First-principles data

## the reaction CH3NH2* → CH3NH* + H* on Al-terminated RuAl(100)
harmonic transition-state theory on r2SCAN+rVV10//rev-vdW-DF2 results
remark: the same calculation in rev-vdW-DF2 missed its lab check on barriers; the program warned about an electronic state
log10 k_fwd (s⁻¹) at 200 °C: 3.6
log10 k_fwd (s⁻¹) at 300 °C: 5.2
log10 k_fwd (s⁻¹) at 400 °C: 6.4

## V_Al on the Al/Ru-terminated (112) surface of Os₂Al₃-type Ru₂Al₃, unreconstructed, termination with the lowest surface energy
r²SCAN results
remark: this method missed its lab check on pure metals' adatoms; this ideal face wouldn't be stable in equilibrium; uses lower magnetic states in which it wasn't relaxed
diffusion barrier E_m along [1̄10]: 1.13 eV
ΔE_f + ΔE_m for diffusive transport along [1̄10], stoichiometric crystal at 300 °C: 2.14 eV
diffusion barrier along [1̄10] measured from the lowest-energy metastable state on the pathway: 0.39 eV
migration barrier across [1̄10]: 2.13 eV
Q_⊥ (E_f + E_m) for diffusion perpendicular to [1̄10], stoichiometric crystal at 300 °C: 3.14 eV

## OZn (P6₃mc), I1-type BSF on (0001), 3% tensile strain normal to the plane, including the work done against the constant normal stress, periodic repeat of 51 Å
r²SCAN results
remark: not checked against measurements
theoretical decrease in band gap: 0.014 eV
valence band maximum relative to that of the perfect crystal: 0.007 eV
CBM shift relative to the perfect crystal: -0.007 eV

## Mo(N(CH3)2)4 adsorbed on Mo/N-terminated β-Mo2N(001)
optB88-vdW//rev-vdW-DF2 results
remark: the same calculation in rev-vdW-DF2 missed its lab check on binding energies
free energy of adsorption with harmonic vibrational contributions at 200 °C and 10 Pa: -2.27 eV
free energy of adsorption with harmonic vibrational contributions at 300 °C and 10 Pa: -1.89 eV
free energy of adsorption with harmonic vibrational contributions at 400 °C and 10 Pa: -1.52 eV

## SOCl₂ adsorption complex on Si₀.₅Ge₀.₅(100)-(2x1) at an hydrogen coverage of one atom per dimer atom, coverage 0.82 per nm², reacted: split into SOCl (on Si) and Cl (on Ge), 1 S-Cl bond opened
r2SCAN+rVV10 results
remark: not checked against measurements; one random arrangement of the alloy; other products may be lower
energy change on reactive adsorption of the gas-phase molecule (negative if exothermic): -1.64 eV

## thallium-doped germanium (Fd-3m) with a substitutional dopant concentration of 3.4×10²⁰ cm⁻³ (0.781 at.%), neutral dopants in a periodic supercell, undoped r2SCAN lattice parameters, without SOC, CBM taken at L
LAK on r2SCAN geometries results
remark: the same calculation in HSE06 missed its lab check
rigid-band blue shift of the absorption edge of the undoped host at the same hole density: 0.406 eV
optical m* (undoped host, RBA, same hole density p): 0.279 mₑ
unscreened intraband plasma energy ħω_p of the dopant-free host with the Fermi level rigidly shifted to the same hole density: 1.30 eV

## gaseous SiCl(NMe2)2, name: chlorobis(dimethylamido)silicon
ωB97M-V without VV10//ωB97X-D3(BJ) results
molecular dipole moment: 2.49 D

## sphalerite-type AlN with Er occupying 33.3% of the cation sublattice, fully relaxed, single Al₃₂Er₁₆N₄₈ SQS
LDA results
remark: not checked against measurements
a-axis length: 4.598 angstrom